First-principles data

* tetragonal HfO₂, 2.5 GPa: HSE06+BSE index of refraction at 589 nm (excitons included) 2.298 [lab value: HfO2 (phase not stated) at ambient pressure: refractive index 2.122 (at 589 nm)]
* HgGe2ZnTe4 in C2/m: PBEsol calculated electronic band gap 0.0 eV
* S1 Se1 Te2 Ti2 in P3m1, no. 156: r2SCAN+rVV10 density of states within about 0.2 eV of the Fermi energy 0.393 states/eV per atom
* Al5 Ta1 Ti4 in P4/mmm, no. 123: HISS+SOC density of states within about 0.2 eV of the Fermi energy 0.492 states/eV per atom